DFT results

We ran DFT-r2SCAN on Hf4CoAg [P4/mmm, No. 123] and found that its V/N is 19.1 Å^3/atom.